{"formula": "Ag3Al5S9(101) surface", "sg": "Cc, #9", "xc": "r2SCAN+rVV10", "surface formation energy [J/m2]": 0.7}